{"formula": "Mg5SSe4", "sg": "Immm", "case": "under an applied pressure of 4 GPa", "xc": "r²SCAN", "volume [Å³ per atom]": 18.8}
{"formula": "IrPt3Rh4", "sg": "R-3m", "case": "at 1.5 GPa", "xc": "HSE", "volume [Å³ per atom]": 14.1}
{"formula": "Ca3SiF2", "sg": "Cmcm", "xc": "r²SCAN", "volume [Å³ per atom]": 21.4}
{"formula": "Au2MgSiTe4", "sg": "I-4", "xc": "optB88-vdW", "volume [Å³ per atom]": 31.9}
{"formula": "CsRbThPbS4", "sg": "P2/m", "xc": "MACE-MPA-0 (machine-learned potential)", "volume [Å³ per atom]": 31.9}
{"formula": "Cd4TeS3", "sg": "P-43m", "xc": "GGA-PBEsol", "volume [Å³ per atom]": 26.9}
{"formula": "VPtAl", "sg": "F-43m", "xc": "HSE12", "volume [Å³ per atom]": 16.4}
{"formula": "Fr2NaInF6", "sg": "Fm-3m", "xc": "LDA+SOC", "volume [Å³ per atom]": 16.9}